DFT results

[DFT (r2SCAN)] Ca2Fe(CN)2 (C2/m), element: Fe: Vzz(Fe) = -23.44 10²¹ V/m², Fe quadrupolar asymmetry parameter ηQ = 0.08